Calculated properties

With r2SCAN, we obtain for an O atom (bonded to 2 In and 2 Zn; to 1 In and 2 Zn without the defect; 2.72 Å from the defect) at interstitial H (charge -1; as a hydroxyl; nearest metals Zn at 2.1 Å, Ga at 2.4 Å, In at 2.5 Å, Zn at 2.6 Å and Zn at 2.7 Å) in am-InGaZnO₄ (remark: such values missed their lab check; a learned potential made the glass; metals trap two of the electrons, and in HSE06 such forms are almost never as stable as charge +1; includes a lasting rearrangement of the glass) a NQCC C_Q for ¹⁷O of 2.73 MHz and a ηQ of 0.50.